Calculations on the etch step (*O)3SiH + HF(g) + H2O(g) → (*O)2SiHF + *OH + H2O(g) (HF breaking the Si-O back bond, with H2O as the proton's relay) on α-SiO$_2$ (cristobalite) (101) with 4.9 surface Si-H per nm² (A$_{cell}$ = 1.63 nm²) with RPBE//r²SCAN+rVV10 (remark: r2SCAN+rVV10 missed its lab check on barriers) yield an energy barrier from the adsorbed reactants to the transition state of 1.15 eV, a ΔE‡ measured from the separated reactants of 0.90 eV and a reverse activation energy relative to the adsorbed products of 0.53 eV.